DFT results

* Ga$_{4}$InAlP$_{4}$As$_{2}$ (space group Cm): PBEsol electron effective mass 0.09 m_e